First-principles data

Within DLPNO-CCSD(T)/CBS//B3LYP-D4 plus ωB97M-V/SMD solvation, H3O⁺-promoted hydrolysis of the Si–F bond of Si(OH)3-F in aqueous acid (4 further explicit waters, etchant at 1 mol/L, associative path) (remark: this method missed its lab check; probably too high, as the hydronium must stay beside the bond) is found to have a Gibbs free energy of activation ΔG‡ at 25 °C for the greatest climb from the reactants or any previously reached minimum of 104.8 kJ/mol and a log₁₀(k_TST/s⁻¹) per bond (25 °C, [etchant] = 1 M) of -5.6.